Calculated properties

## Li2Nb4O11 (C2/m)
r²SCAN+rVV10 results
remark: has imaginary modes
frequency of the most unstable phonon mode: -200 cm-1
phonon cutoff frequency: 1029 cm-1
highest LO phonon frequency at Γ: 1029 cm-1

## La3TaO7 (Cmmm)
r2SCAN results
remark: has imaginary modes
frequency of the most unstable phonon mode: -114 cm-1
phonon cutoff frequency: 881 cm-1

## BaCa(O$_{2}$)$_{2}$ (P-1, No. 2)
r2SCAN results
remark: has imaginary modes
frequency of the most unstable phonon mode: -114 cm-1
phonon cutoff frequency: 930 cm-1

## cubic perovskite cesium strontium fluoride
r2SCAN results
remark: has imaginary modes
frequency of the most unstable phonon mode: -57 cm-1
phonon cutoff frequency: 444 cm-1
highest LO phonon frequency at Γ: 417 cm-1